clean W(110), reaction Hf(NEtMe)4 → C12H31HfN4* + H* (by C-H scission; Hf(NEtMe)4 = tetrakis(ethylmethylamido)hafnium) at a full inhibitor layer of 3-hexyne (bound by hexyne → C6H9* + ½ H2; 3.4 per nm²), surface cell area 1.48 nm² by r²SCAN+rVV10 => transition-state Bader charge of the reacting C atom -0.26 e, transition-state Bader charge of the reacting H atom -0.19 e
clean Cu(111), reaction [C2H4S]H* + RuO4 → [C2H4S]ORuO2(OH)* at a full inhibitor layer of ethanethiol (bound by EtSH → C2H5S* + ½ H2; 6.1 per nm²), surface cell area 1.48 nm² by r²SCAN+rVV10 => transition-state Bader charge of the reacting C atom -0.23 e, transition-state Bader charge of the reacting H atom 0.49 e
clean Ru(0001), reaction Ru(tmm)(CO)3 → Ru(tmm)(CO)2* + CO* (Ru(tmm)(CO)3 = tricarbonyl(trimethylenemethane)ruthenium) at a full inhibitor layer of 2,2,6,6-tetramethyl-3,5-heptanedione (enol) (bound by Hthd → C11H19O2* + ½ H2; 1.9 per nm²), less one molecule per cell,, surface cell area 1.57 nm² by r²SCAN+rVV10 (remark: the inhibitors move aside, over an unknown barrier) => transition-state Bader charge of the reacting C atom 0.76 e
model SiOCH: methylated a-SiO₂, 2.8 Si-CH₃ nm⁻², 1.4 OH nm⁻², reaction [C8H17O3P]H* + RuO4 → [C8H17O3P]ORuO2(OH)* at a full inhibitor layer of octylphosphonic acid (bound by OctPO3H2 + OH* → PC8H18O3* + H2O; 0.7 per nm²), surface cell area 1.45 nm² by r²SCAN+rVV10 (remark: one patch of a glass that a learned potential made; the slab may have a lower form) => transition-state Bader charge of the reacting C atom -0.09 e, transition-state Bader charge of the reacting H atom 0.34 e
bare Mo(110), reaction Me* → CH2* + H* (ligand's decomposition on a metal; following CH4 → Me* + H), 1.12 nm² cell by r²SCAN+rVV10 => transition-state Bader charge of the reacting C atom -0.69 e, transition-state Bader charge of the reacting H atom -0.21 e